First-principles data

With DFT (r2SCAN), we obtain for ZnCN2 [I-42d] a lowest optical phonon at the zone centre (negative if imaginary) of 57.33 cm⁻¹.
With PBEsol+D3, we obtain for Mg3Zn2Se5 [I-4m2, No. 119] a lowest optical phonon at the zone centre (negative if imaginary) of 38.30 cm⁻¹.